DFT results

Compound, Symmetry, System, Functional, Result
tetragonal NbVO5, P4, (100) face, r2SCAN+rVV10, surface energy 0.94 J/m2
Ra2Pd2Au, Cmcm, -, "Eliashberg theory (on r2SCAN's linear response, with PBEsol's spin-orbit correction)", "Sommerfeld coefficient γ in r2SCAN, with any correction for spin-orbit coupling 6.42 mJ/(mol K²); superconducting temperature by anisotropic Eliashberg theory in r2SCAN, with any correction for spin-orbit coupling 0.0 K; electron-phonon coupling λ in r2SCAN, with any correction for spin-orbit coupling 0.26; superconducting temperature by isotropic Eliashberg theory in r2SCAN, with any correction for spin-orbit coupling 0.0 K; product of λ and the phonons' mean square energy 21 meV²; logarithmic mean energy of the phonons that couple in r2SCAN, with any correction for spin-orbit coupling 7.1 meV"
tetragonal MgZn2As2, P4_2/nmc, -, DFT-r2SCAN, formation energy -0.41 eV/atom
orthorhombic Cs2CuVTe4, Pca2_1, -, DFT-r2SCAN, formation energy -0.77 eV/atom